O vacancy next to 2 substitutional N on 2 neighboring O sites, near the interface of amorphous ZrO2 on amorphous Al2O3, 0.1 Å from interface 1 on the amorphous Al2O3 side by r²SCAN (remark: one site in one model; a metastable level in HSE06; involves a charge at which two N have bonded as N2 or its anion; a nearby site is lower; a lower state of another sort isn't counted; includes a wider rearrangement of the stack; an unsure charge correction; the same calculation in HSE06 missed its lab check) -> E_t − E_v (+6/+5), a-ZrO2 1.29 eV